compound & symmetry & case & functional & result \\
\hline
Pd3SnO8 & #10 & - & HSE & theoretical direct band gap 2.11 eV \\
W3O5(PO4)2 & #2 & - & r²SCAN+rVV10 & bulk modulus 82 GPa \\
Li2Nb4O11 & #9 & - & HSE & formation energy -2.67 eV per atom \\
K2BaNiO3 & P4/mmm & - & r²SCAN+U & rigidity modulus 23 GPa; Young's modulus E 60 GPa \\
Hg (quicksilver) & #229 & - & r²SCAN & formation energy -0.01 eV per atom \\
W2IrB2 & #58 & - & r²SCAN & V/N 11.2 Å³/atom \\
Sb4O5F2 & #14 & - & r²SCAN+D4 & net magnetization 0.00 μB/atom \\
SmPd5Ag4 & Cmmm & - & r²SCAN & formation energy -0.37 eV per atom \\
NiGeO3 & R-3 & - & r²SCAN & formation energy -1.57 eV per atom \\
Rb2RuAs2 & #227 & - & r²SCAN & V/N 31.1 Å³/atom \\
Hf6WO6N6 & #148 & - & HSE & theoretical direct band gap 2.97 eV \\
wurtzite lanthanum mononitride & - & - & r²SCAN & maximum thickness-mode coupling k_t² for longitudinal bulk acoustic waves 21.4 %; largest d_33 over all crystal orientations 82.8 pC/N; maximum longitudinal piezoelectric stress coefficient 1.99 C/m²; largest transverse piezoelectric stress coefficient e31,f of a film clamped in plane 2.13 C/m²; maximum longitudinal piezoelectric voltage coefficient 233.9 mV m/N; maximum piezoelectric energy-harvesting FOM (e31,f)²/(ε_0ε_r) 19.7 GPa \\
NiPd3O6 & #55 & start: r²SCAN+U & spin-polarised G0W0@r²SCAN+U & energy of the lowest unoccupied d state above the CBM (G0W0 from r2SCAN+U) 0.00 eV \\
Cu5ZnGe6O18 & #10 & - & r²SCAN & V/N 12.2 Å³/atom \\
GaGeSbO6 & P42nm & temperature: 300, bands: hse06, carriers: electrons, doping: 19 & strained cells' stresses (r²SCAN) & longitudinal elastic constant c_l (input to AMSET) 394 GPa \\
BeSiF6 & #148 & - & r²SCAN & crystal density 3.43 g cm⁻³; energy relative to the most stable decomposition products 101 meV atom⁻¹; cohesive energy E_c 5.04 eV per atom \\